According to derived from HSE06, and from the study of self-trapping (r2SCAN+rVV10, with the carrier's self-interaction removed), with any spin-orbit correction, Ca4N2S in No. 141 has a computed conduction band minimum relative to the small hole polaron level, with any spin-orbit correction to Eg of 1.50 eV.